DFT results

When MgSrNBr in No. 166 is calculated with r2SCAN meta-GGA, the lowest zone-centre optic mode frequency (negative when imaginary) is 32.62 cm⁻¹, the mean high-frequency relative permittivity is 4.820, the zero-frequency electronic refractive index (directional average) is 2.196 and the n<sub>e</sub> − n<sub>o</sub> is -0.031. Measurements on unstrained TeO2 (P41212) find a static permittivity of 23.44 (single crystal). We ran r2SCAN meta-GGA on tellurium(IV) oxide (TeO<sub>2</sub>) in No. 43 (+3% biaxial strain parallel to (001), zero out-of-plane strain) and found that its static k value is 22.5. When K2LiAlH6 in Fm-3m (+1.6% biaxial strain in the (001) plane) is calculated with WC, the calculated minimum vertical band gap is 2.796 eV. When Ga<sub>3</sub>CuAs<sub>2</sub>Te<sub>2</sub> in No. 115 is calculated with r2SCAN+rVV10, the calculated minimum vertical band gap is 0.407 eV.